Simulation summary

Ti5Rh4Zn (P4/mmm) was studied in DFT (r2SCAN), where its wavelength of the reflectance dip equals 520 nm and its reflectance at the dip minimum equals 41 %.

FeB4 (Immm) was studied in DFT (r2SCAN), where its wavelength of the reflectance dip equals 550 nm and its reflectance at the dip minimum equals 34 %.

BaSrPd2Tl4 (Amm2) was studied in DFT (r2SCAN), where its wavelength of the reflectance dip equals 670 nm and its reflectance at the dip minimum equals 52 %.

Within DFT (r2SCAN), YPd3Ga2 (P6/mmm) is found to have a wavelength of the reflectance dip of 430 nm and a reflectance at the dip minimum of 38 %.

Within DFT (r2SCAN), Ti2PdPtCu2Al2 (P-4m2) is found to have a wavelength of the reflectance dip of 420 nm and a reflectance at the dip minimum of 37 %.

YZrPt2 (P2_1/m) was studied in DFT (r2SCAN), where its wavelength of the reflectance dip equals 620 nm and its reflectance at the dip minimum equals 41 %.

La2BiSb4 (P-4m2) was studied in r²SCAN+rVV10, where its wavelength of the reflectance dip equals 540 nm and its reflectance at the dip minimum equals 42 %.

EuCu (Pm-3m) was studied in DFT (r2SCAN), where its wavelength of the reflectance dip equals 650 nm and its reflectance at the dip minimum equals 32 %.